With LDA, we obtain for SnPtTe4 [P2/m] ((010) biaxial strain, ε = -2%) a calculated band-gap energy of 0.00 eV.
With PW91, we obtain for Sn3Si5 [P3m1] a near-Fermi-level density of states (DOS, window half-width ≈ 0.2 eV) of 0.066 states/eV per atom.
Calculations on SnGeO4 [Cmmm] (uniaxially strained by -0.8% along [100]) with PET-MAD-S 1.6+D3(BJ) (machine-learned potential) yield a strain energy Es of 0.817 meV atom⁻¹ and a uniaxial normal stress (compression negative) of -3.105 GPa.
Calculations on Ta3Mo3N4 [P4mm] with PBE (remark: doubtful) yield a near-Fermi-level density of states (DOS, window half-width ≈ 0.2 eV) of 0.315 states/eV per atom.
Calculations on ZnHfSi2O7 [C2] with PBEsol yield a frequency of the lowest Γ-point optical mode (negative values denote imaginary frequencies) of 27.18 cm^-1.
With HSEsol, we obtain for a 2D slab of NiSnO2Cl2 (uniaxial ε = +1.5% along the shortest lattice translation) a largest local spin magnetic moment μ_spin of 1.664 Bohr magnetons.
With rev-vdW-DF2, we obtain for WReSe4 [P-6m2] a crystallographic density Dx of 9.307 g cm⁻³, a nearest-neighbor distance averaged over all atoms of 2.540 Å, a lattice constant a of 3.306 Å, a c-axis lattice parameter of 12.93 Å and an average Se-site bond length (3 nearest neighbors) of 2.540 Å.
With PET-OMat-S+D3(BJ) (machine-learned potential), we obtain for Al2PAs [R3m] (remark: without LO-TO splitting) an ω_max(Γ) of 425 cm^-1.